| compound | symmetry | case | functional | remark | result |
|---|---|---|---|---|---|
| melt-quenched amorphous InGaZnO4 (quench rate 3 K/ps) | - | O atom (bonded to 2 In and 1 Zn; 1.56 Å from the defect) at an O vacancy holding two H (charge +2; as one H on metal and a hydroxyl; the missing O was bonded to 2 In and 2 Zn; nearest metals In at 2.1 Å, In at 2.1 Å, Zn at 2.2 Å, Zn at 2.5 Å and Ga at 3.4 Å) | r2SCAN | such values missed their lab check; a learned potential made the glass | ¹⁷O C_Q 4.02 MHz; EFG asymmetry parameter η 0.60 |
| cubic Y2O3 | Ia-3 | N on O's site next to N on O's site, charge +3, spin 1/2, about C1 symmetry, nucleus: Y with 4 O at 2.15 to 2.19 Å and 2 N at 2.42 Å, 2.42 Å from the atom with the most spin | r²SCAN on HSE06 geometries | the isotropic part lacks core polarization | isotropic part of the ⁸⁹Y hyperfine tensor 8.84 MHz; anisotropic ⁸⁹Y hyperfine parameter b (A∥ = a + 2b) -4.70 MHz |
| am-In2O3 | - | O atom (bonded to 4 In; 2.70 Å from the defect) at interstitial H (charge +1; as a hydroxyl; nearest metals In at 2.6 Å, In at 2.6 Å, In at 2.6 Å, In at 2.7 Å and In at 2.8 Å) | LAK on r²SCAN geometries | such values missed their lab check; a learned potential made the glass | ¹⁷O C_Q -3.33 MHz |
| AlN (P63mc) with Te on 1.39% of the N sites (6.7×10²⁰ cm⁻³) | - | periodic array of neutral dopants, at the undoped r2SCAN lattice, site symmetry m, no spin-orbit coupling | TASK on r²SCAN geometries | not checked against measurements | calculated Te p in-gap level position (minority spin, mean) relative to the valence band maximum 0.70 eV; calculated lowest energy of the minority-spin Te p-like state in the forbidden gap, measured from the valence-band maximum 0.49 eV; calculated upper edge of the minority-spin Te p in-gap level relative to the VBM 0.93 eV; occupancy of the minority-spin Te p-like gap state 100 %; fraction of the minority-spin Te p in-gap state localized on Te 40 % |
| Co substituting for Sc at the coincidence interface of Al3Sc(111) with N-terminated WC-type TaN(0001) | - | one solute atom per 0.87 nm², matched at 1:4 surface cells, rotated by 0°, TaN strained by -1.6% and -1.6% | r2SCAN | not checked against measurements; an idealized interface, with no sites tried inside the TaN; the solute relaxes over 1 Å off that site | energy change on moving the solute from a substitutional site in bulk Al3Sc to the most stable segregation site -1.02 eV |
| c-silicon | - | Se_{Si}-S_{Si} complex, total magnetic moment 1 μB for q = +1 and 0 μB for q = 0 | r2SCAN | depends on the cell's size; such barriers missed their lab check, and real ones can be far lower | ΔEb for e⁻ capture (Marcus), initial charge state +1 0.17 eV |
| initially bare Pd(111), after adsorbing 22.9 F per nm² | - | 0.79 nm² cell | r²SCAN+rVV10 | a rebuilt layer, which a real surface needn't reach; r2SCAN+rVV10's magnetism here may be an artefact | initial mean Bader charge of surface Pd later bonded to 1 added F 0.01 e; mean atoms-in-molecules (AIM) Bader charge after the modification for surface Pd having 1 added F in its coordination shell 0.20 e; initial mean bond distance to back-bonded Pd neighbours, intact bonds, for surface Pd that takes up 1 added F 2.751 Å; final mean length of surviving Pd–Pd back bonds at surface Pd coordinated by 1 added F 2.797 Å |
| the reaction Rh(CH2CHCH2)3* → Rh(CH2CHCH2)2(CH2CHCH)* + H* on Rh(111) precovered with 10.2 O per nm² | - | 1.57 nm² cell | r²SCAN+rVV10//rev-vdW-DF2 | the same calculation in rev-vdW-DF2 missed its lab check on clean surfaces' barriers; an adsorbed state may be short-lived; the slab's lower magnetic state isn't used | Ea from the adsorbed reactant 0.68 eV |